DFT results

Calculations on Mg substituting for Zn (6-fold site) in Ti3Zn3N [Fd-3m] (1 in 12) with r²SCAN yield an energy of substitution of 0.98 eV. Calculations on the O_C defect in Zr2HfCN2 [I4/mmm] (sublattice concentration 1/5) with PBEsol yield an energy of substitution of -3.10 eV. With OFR2, we obtain for Sc substituting for Sn in stannite Cu2CdSnSe4 [I-42m] (1 in 4) (remark: doubtful: it includes the strain energy of another functional's geometry) an energy of substitution of -2.48 eV. With MS-B86bl, we obtain for the Nb_Hf defect (site 4 of 4) in TiHf7C8 [C2/m] (sublattice concentration 1/14) (remark: doubtful: it includes the strain energy of another functional's geometry) an energy of substitution of 0.51 eV. Calculations on the Ir_V defect in CsCl-type RuV (sublattice concentration 1/16) with r²SCAN+SOC yield an energy of substitution of -0.09 eV. With PBEsol, we obtain for La substituting for Sr in Sr2TiAlO6 [Fm-3m] (1 in 8) an energy of substitution of -3.39 eV. With r²SCAN, we obtain for the Se_Sb defect in BeNaSb [P6_3/mmc] (sublattice concentration 1/8) an energy of substitution of -0.14 eV. With HSE06, we obtain for the Sn_As defect (site 3 of 3) in Ni3CoY2As4 [C222] (sublattice concentration 1/12) an energy of substitution of 1.19 eV. With PBEsol, we obtain for the P_O defect (site 1 of 4) in BaH2Cu3V2O10 [C2/m] (sublattice concentration 1/20) (remark: not the ground state) an energy of substitution of 3.13 eV. Calculations on vanadium replacing Ti (site 1 of 2) in Ti3C2O [C2/m] (sublattice concentration 1/18) with r²SCAN yield an energy of substitution of 1.20 eV. With r²SCAN+SOC, we obtain for the Sb_Pt defect in fluorite-type Al2Pt (sublattice concentration 1/16) an energy of substitution of 2.41 eV. Calculations on the Sr_Rb defect (site 1 of 2) in RbCl [R3m] (sublattice concentration 1/14) with PBEsol (remark: doubtful) yield an energy of substitution of 0.72 eV. Calculations on the Pt_Mo defect in MoTaN [P4/nmm] (sublattice concentration 1/8) with HSE06 yield an energy of substitution of 1.12 eV. Calculations on the Re_Nb defect in Cu3Au-type Ir3Nb (sublattice concentration 1/8) with r²SCAN yield an energy of substitution of 2.45 eV. With SevenNet-l3i5 (machine-learned potential), we obtain for Hf substituting for In (site 2 of 2) in In2Ga5P7 [Cm] (1 in 4) an energy of substitution of -0.63 eV. Calculations on the Ge_P defect (site 1 of 2) in Al5P2As2Sb [Cm] (sublattice concentration 1/10) with PBEsol yield an energy of substitution of 1.85 eV. With PET-MAD-S 1.6 (machine-learned potential), we obtain for the Ga_Si defect in CuYSi [P4/nmm] (sublattice concentration 1/8) an energy of substitution of 0.39 eV. With MS1, we obtain for Te substituting for Sb (site 3 of 3) in Ga7As2Sb5 [I-4m2] (1 in 10) (remark: doubtful: it includes the strain energy of another functional's geometry) an energy of substitution of 0.42 eV. Calculations on the Ga_Zn defect in ZnCo2ScGe2 [P-3m1] (sublattice concentration 1/6) with MACE-MPA-0 (machine-learned potential) yield an energy of substitution of -0.16 eV. Calculations on the As_Te defect (site 5 of 7) in HgCd5MgTe7 [P1] (sublattice concentration 1/14) with LDA (remark: doubtful: it includes the strain energy of another functional's geometry) yield an energy of substitution of 1.37 eV. Calculations on the Bi_Ta defect (site 1 of 2) in Ta4SrO11 [P6_322] (sublattice concentration 1/8) with HSE06 yield an energy of substitution of 8.30 eV. With r²SCAN-L, we obtain for the Sb_Sn defect in SnGa2Ti5 [Fmmm] (sublattice concentration 1/4) (remark: doubtful: it includes the strain energy of another functional's geometry) an energy of substitution of -0.70 eV. With HSE06, we obtain for the Mo_Bi defect in BiNiLaBaO6 [Cm] (sublattice concentration 1/4) (remark: doubtful: it includes the strain energy of another functional's geometry) an energy of substitution of -10.12 eV. With HSE06, we obtain for the S_Se defect (site 1 of 2) in CdSe [Pmmn] (sublattice concentration 1/12) (remark: doubtful: it includes the strain energy of another functional's geometry) an energy of substitution of 0.00 eV. Calculations on Cu substituting for Ag in Ca2Ag6Zn [P-3m1] (1 in 18) with PBEsol yield an energy of substitution of 0.31 eV. Calculations on the Mg_Ti defect in Cu2Ti [P6/mmm] (sublattice concentration 1/9) with HSE06 yield an energy of substitution of 0.74 eV. Calculations on Zn substituting for Ga in Sc2Ir3Ga [P-3m1] (1 in 6) with r²SCAN yield an energy of substitution of 0.54 eV. Calculations on the Ga_Ge defect (next to 1 Ge and 3 Si) in SnGeSi4 [P3m1] (sublattice concentration 1/6) with HSE06 yield an energy of substitution of 0.06 eV. Calculations on Sb substituting for Se (site 1 of 4) in Zn3Ga2Se6 [R3] (1 in 18) with PBEsol yield an energy of substitution of 2.22 eV. Calculations on the Cl_Te defect (3-fold site) in Fe3Te4 [R-3] (sublattice concentration 1/16) with PBEsol yield an energy of substitution of -0.38 eV. With PBEsol, we obtain for Mg substituting for Pd in kotulskite (PdTe) [P63/mmc] (1 in 16) an energy of substitution of -0.51 eV. Calculations on the Fe_Mo defect (next to 8 Mo) in Mo5W3 [Im-3m] (sublattice concentration 1/20) with r²SCAN+rVV10 yield an energy of substitution of 0.67 eV.